First-principles data

| formula | space group | case | theory | remark | isotropic ²⁷Al hyperfine coupling a [MHz] | axial ²⁷Al hyperfine coupling b (A∥ = a + 2b) [MHz] |
|---|---|---|---|---|---|---|
| alpha-Al2O3 | R-3c | N on O's site, charge 0, spin 1/2, about C2 symmetry, nucleus: Al with 6 O at 1.85 to 2.02 Å, 4.69 Å from the atom with the most spin, mean of 2 alike | HSE06 | the isotropic part lacks core polarization | 2.86 | 0.73 |